{"compound": "hexagonal ScW2B6", "space_group": "P6/mmm", "method": "PBEsol", "lowest Γ-point phonon frequency excluding acoustic modes (imaginary reported as negative) [cm^-1]": 133.2}